Computed values

CaCu4In2Sn (space group R-3m)
functional: BLYP
average DOS within approximately ±0.2 eV of the Fermi level: 0.397 states/eV per atom

cubic NbCo2Pt (space group Fm-3m)
functional: DFT-r2SCAN
average DOS within approximately ±0.2 eV of the Fermi level: 0.861 states/eV per atom
Fermi velocity averaged over the Fermi surface: 3.616 10⁵ m/s
near-EF spin polarization: -16.27 %
highest spin moment of any atom: 1.824 Bohr magnetons

tetragonal FePt6In (space group P4/mmm)
functional: DFT-PBEsol
average DOS within approximately ±0.2 eV of the Fermi level: 0.805 states/eV per atom
near-EF spin polarization: 2.94 %
highest spin moment of any atom: 3.279 Bohr magnetons
mL (most magnetic element): 0.043 Bohr magnetons

Cr2Ni2C (space group R-3m)
functional: DFT-PBEsol
average DOS within approximately ±0.2 eV of the Fermi level: 1.335 states/eV per atom

Nb2S3Te, sheet, -0.8% uniaxial strain along a shortest lattice vector
functional: DFT (LDA)
average DOS within approximately ±0.2 eV of the Fermi level: 0.790 states/eV per atom
E_strain: 0.339 meV per atom
uniaxial stress (tension positive): -0.551 N/m

1T-WS2 (space group P-3m1)
functional: DFT (LDA)
average DOS within approximately ±0.2 eV of the Fermi level: 0.415 states/eV per atom
Fermi velocity averaged over the Fermi surface: 4.344 10⁵ m/s

trigonal Nb4Mo3Ir2 (space group P-3m1)
functional: DFT-r2SCAN
average DOS within approximately ±0.2 eV of the Fermi level: 0.831 states/eV per atom

tetragonal Ta4Rh (space group I4/m), (001) in-plane biaxial strain of +1.5%
functional: DFT-r2SCAN
average DOS within approximately ±0.2 eV of the Fermi level: 0.707 states/eV per atom
E_strain: 7.174 meV per atom
avg. in-plane stress (+ = tension): 4.370 GPa